{"compound": "LiPt2", "space_group": "Fd-3m", "method": "r²SCAN", "λe-ph": 0.406, "conduction-electron mean free path at 300 K [nm]": 8.695}
{"compound": "face-centered cubic K", "method": "r²SCAN", "λe-ph": 0.092, "conduction-electron mean free path at 300 K [nm]": 71.08, "lab value": "K (Im-3m): electron–phonon coupling constant = 0.13 (empirical, from tunnelling, Tc and specific heat)"}